| crystal | symmetry | system | theory | workfunction [eV] |
|---|---|---|---|---|
| scandium rhodium gallium silicide Sc₃RhGa₃Si₂ | P-62m | (10-10) facet, thickness t = 5.7 Å | GGA-PBEsol | 3.66 |